## bare α-Al2O3(0001), surface Al atom (bonded to 3 O, and to Cl of the adsorbate; 0.3 Å above the adsorbate-free surface's top heavy atom; one of 3 alike) beside reacted SnCl4 (split into Cl3Sn (on Al and O) and Cl (on Al)), coverage 0.73 per nm²
PBEsol ΔSCF on r2SCAN+rVV10 geometries results
remark: its lab check passed, but had no case like this; other products may be lower
core-level Al 2p3/2 binding-energy shift (relative to the substrate's own line): 0.82 eV